Simulation summary

bilayer of GaSe-type Ga2SSe (S-Ga-Ga-Se from the bottom) on SnS2 in AbC CbbC stacking, stacking listed bottom to top, anions in uppercase, layers strained to a common in-plane lattice constant
functional: rev-vdW-DF2
remark: not checked against measurements; sensitive to the choice of valence shells
energy relative to AbC AccA stacking: 71.34 meV per unit cell
interlayer separation measured between the facing planes of atoms: 3.705 angstrom

bilayer of GaSe-type Ga2SeTe (Se-Ga-Ga-Te from the bottom) on SnSe2 in AbC BaaB stacking, stacking listed bottom to top, anions in uppercase, layers strained to a common in-plane lattice constant
functional: LDA
remark: not checked against measurements; rough, as the gap is nearly or fully closed
energy relative to AbC AccA stacking: -0.25 meV per unit cell
interlayer separation measured between the facing planes of atoms: 2.887 angstrom
electrostatic potential of the top vacuum region relative to the bottom one: 549.1 mV
interlayer shear phonon frequency with the layers treated as rigid: 16.8 cm⁻¹
interlayer breathing mode of rigid layers: 25.9 cm⁻¹